With r2SCAN, we obtain for NpPaRbO6 (space group Imma, no. 74) an average Bader charge of Rb of 0.94 e, an average Bader charge of Pa of 3.00 e, an average Bader charge of Np of 2.85 e and an average Bader charge of O of -1.13 e.